We ran MACE-MPA-0 (machine-learned potential) on a neutral O monovacancy (V_O) (next to 6 Mg) in magnesium cadmium oxide Mg5CdO6 (C2/m) (supercell size: 36 atoms, reference: pure elements) and found that its defect formation enthalpy ΔH_f is 7.29 eV.
When a neutral Si antisite on the Ge site (Si_Ge) in SnGe2Si3N8 (C2) (supercell size: 28 atoms, reference: pure elements) is calculated with DFT (PBE) (remark: doubtful: it includes the strain energy of another functional's geometry), the defect formation enthalpy ΔH_f is -2.40 eV.
When a neutral Si vacancy in PtSiS (P213) (24-atom cell, from the pure elements) is calculated with PET-MAD-S 1.6 (machine-learned potential), the defect formation enthalpy ΔH_f is 3.95 eV.
When a neutral Mn-on-Ni antisite in MnNiF4 (Cmmm) (24-atom cell, from the pure elements) is calculated with DFT (PBEsol) (remark: doubtful), the defect formation enthalpy ΔH_f is -1.70 eV.